First-principles data

trigonal KLi2LuSb2 in #164 / PET-OMAD-S (machine-learned potential) / atomic volume 26 Å³ per atom
orthorhombic Al8Ir2Ti in #71, gold incorporated on the iridium sublattice, site fraction 1/6 / r2SCAN / substitutional energy 1.5 eV
(11-20)-oriented hexagonal AlCuTi surface in #187, t_film = 4.2 Å / LDA / DOS near EF (about ±0.2 eV) 1.332 states/eV per atom
(110)-oriented tetragonal AgGd2Zn surface in #123, t_film = 5.1 Å / HISS (remark: doubtful: it includes the strain energy of another functional's geometry) / specific surface energy 1.0 J m⁻²
tetragonal Ba2CuO6W in #139, neutral oxygen vacancy (5-fold site), 30 atoms per supercell / PBE0 (remark: doubtful) / calculated widest gap in the density of states around EF 0.353 eV / calculated energy gap between occupied and unoccupied states 0.000 eV
La2Au3ZnGa4 in P-4m2, Al substituting for Ga (site 1 of 3), 1 in 16 / r2SCAN+SOC (remark: doubtful: it includes the strain energy of another functional's geometry) / substitutional energy -0.3 eV
(110)-oriented anatase-type NOTa surface, t_film = 9.7 Å / vdW-DF2 (remark: doubtful: it includes the strain energy of another functional's geometry) / specific surface energy 1.8 J m⁻²
tetragonal BaGe2LaRu2 in #99, nickel incorporated on the ruthenium sublattice, site fraction 1/8 / SOGGA (remark: doubtful: it includes the strain energy of another functional's geometry) / substitutional energy 0.0 eV
scheelite-type calcium molybdenum oxide, potassium incorporated on the calcium sublattice, site fraction 1/4 / HSE06 / substitutional energy 6.2 eV
Zr4AuGe in P4/mcc, (101) surface, 4.2 Å film / SCAN+rVV10 / vacuum work function 3.9 eV
ScInS2 in R-3m, (11-20) surface, 3.7 Å film / r2SCAN / CBM depth below vacuum 3.4 eV
MgCd5HgTe7 in P1, neutral Hg-on-Cd antisite (site 2 of 5), 28-atom cell / HSE06 / average nearest-neighbor outward relaxation at the defect site 0.002 Å / largest displacement of a host atom 0.005 Å
tetragonal ordered CdS0.8Se0.2 in #82 / PBEsol / atomic volume 25 Å³ per atom
rhombohedral AlF6Ir in #148, neutral fluorine vacancy, 32 atoms per supercell / LDA / total magnetic moment per cell 1 Bohr magnetons / maximum site-projected spin moment 0.795 Bohr magnetons
Ba2Au2Sn in Immm, (010) surface, 6.4 Å film / HSE06 / calculated bandgap 0.4 eV
AuCr4GaS8 in F-43m, Zn substituting for Au, 1 in 4 / PBEsol (remark: not the ground state) / cell parameter a 9.931 Å / average of the 4 shortest interatomic distances from the doping site 2.308 Å / relative change in mean atomic volume -0.543 %
SrMgZnGe2 in I-4m2, (100) surface, 6.6 Å film / r2SCAN+SOC (remark: doubtful) / DOS near EF (about ±0.2 eV) 0.436 states/eV per atom
tetragonal PtB (platinum monoboride) in #139, (100)-oriented surface, t_film = 3.8 Å / HISS+SOC / calculated bandgap 0.0 eV
(101)-oriented tetragonal CaLa2Pd2 surface in #127, t_film = 12.7 Å / HISS (remark: doubtful: it includes the strain energy of another functional's geometry) / specific surface energy 1.0 J m⁻²
hexagonal Cu3Sn in #194, gold incorporated on the tin sublattice, x_Au = 16.7% / r2SCAN+SOC / DOS near EF (about ±0.4 eV) 0.281 states/eV per atom
In8Te3Se4S in P3m1, P substituting for Se (site 3 of 4), 1 in 12 / r2SCAN+D3(BJ) / cell parameter a 4.127 Å / c-axis lattice parameter 33.96 Å / average of the 3 shortest interatomic distances from the doping site 2.527 Å / relative change in mean atomic volume -0.810 %
Hf3ZrS3Se5 in P1, Cl substituting for Se (site 1 of 5), 1 in 10 / SevenNet-0+D3(BJ) (machine-learned potential) / substitutional energy -0.8 eV
cubic Ba3O5Pb in #215 / MS1 / atomic volume 22 Å³ per atom
(010)-oriented monoclinic BS2Se3Y6 surface in #12, t_film = 17.6 Å / rev-vdW-DF2 / calculated bandgap 0.0 eV
IrBiO4, (001) film, about 7 Å thick (on the ordered crystal's own axes), with As for the outermost Bi / PBEsol / ionization potential (IP) 5.8 eV
monoclinic ordered Hf0.5Ti0.5S1.25Se0.75 in #6, tellurium incorporated on the selenium sublattice (site 1 of 3), site fraction 1/6 / r2SCAN+D3(BJ) / cell parameter a 6.199 Å / b-axis length 3.582 Å / c-axis lattice parameter 12.06 Å / average of the 3 shortest interatomic distances from the doping site 2.834 Å / relative change in mean atomic volume 2.222 %
(11-20)-oriented rhombohedral CdIn4P4Se surface in #160, t_film = 4.2 Å / HSE06 / ionization potential (IP) 5.9 eV
(110)-oriented monoclinic Ba4Br5Sb surface in #12, t_film = 19.0 Å / r2SCAN+D3(BJ) / CBM depth below vacuum 2.2 eV
trigonal Au2NiSb6 in #162, neutral gold vacancy, supercell size: 27 atoms, reference: pure elements / r2SCAN+SOC (remark: doubtful: it includes the strain energy of another functional's geometry) / defect formation energy 0.9 eV
(001)-oriented tetragonal Nb2Ta5 surface in #139, t_film = 11.5 Å / v2-sregTM / vacuum work function 3.8 eV
(110)-oriented wolframite-type magnesium molybdate surface in #13, t_film = 7.2 Å / HISS / CBM depth below vacuum 4.2 eV
monoclinic HfK2Li2Se4 in #12 / PET-MAD-S 1.6 (machine-learned potential) / minimum optical phonon frequency ω_min at the Γ point (imaginary modes negative) 62.62 cm⁻¹